{"formula": "ZnHfN2", "sg": "R-3m", "case": "(11-20) surface, 5.0 Å film", "xc": "vdW-DF3-opt1", "ionization potential [eV]": 4.22}
{"formula": "Sb6SeTe8", "case": "neutral vacant tellurium site (site 2 of 4) in a sheet, supercell of 30 atoms", "xc": "r2SCAN", "ionization potential [eV]": 4.96}
{"formula": "TeAsCl", "case": "two-dimensional structure", "xc": "SCAN+rVV10", "remark": "doubtful", "ionization potential [eV]": 7.10}
{"formula": "monoclinic Mg2Zn2S3Te", "sg": "Cm, monoclinic", "case": "(010) surface plane, slab thickness = 6.0 Å", "xc": "HSE06", "ionization potential [eV]": 6.34}
{"formula": "orthorhombic Mg2ZnO3", "sg": "Cmc2_1, orthorhombic", "case": "(100) surface plane, slab thickness = 9.8 Å", "xc": "HSEsol", "ionization potential [eV]": 6.51}
{"formula": "orthorhombic Ge2Si", "sg": "Cmc2_1, orthorhombic", "case": "(100) surface plane, 11.8 Å layer with hydrogen surface passivation", "xc": "HSE06", "ionization potential [eV]": 4.76}
{"formula": "rhombohedral HfPt2S6", "sg": "R-3, rhombohedral", "case": "two-dimensional structure, number of layers: 3", "xc": "optB88-vdW", "ionization potential [eV]": 6.26}
{"formula": "MgHf2O5", "sg": "Cmcm", "case": "(001) surface, 10.4 Å film", "xc": "optB88-vdW", "ionization potential [eV]": 5.50}
{"formula": "monoclinic Al5P2As2Sb", "sg": "Cm, monoclinic", "case": "(010) surface plane, slab thickness = 8.0 Å", "xc": "SCAN", "ionization potential [eV]": 5.60}
{"formula": "trigonal UBi2O6", "sg": "P-3m1, trigonal", "case": "(11-20) surface plane, slab thickness = 5.8 Å", "xc": "HISS", "ionization potential [eV]": 6.57}
{"formula": "monoclinic ZrSn2S4Se2", "sg": "C2/m, monoclinic", "case": "two-dimensional structure, 1L", "xc": "r²SCAN+rVV10", "ionization potential [eV]": 6.62}
{"formula": "tetragonal BiSO", "sg": "I4/mmm, tetragonal", "case": "(100) surface plane, slab thickness = 3.9 Å", "xc": "HSE06", "ionization potential [eV]": 5.72}